When the (11-20) B2NP surface (space group P3m1) (film thickness 4.3 Å) is calculated with LDA (remark: doubtful: it includes the strain energy of another functional's geometry), the surface energy is 0.93 J/m².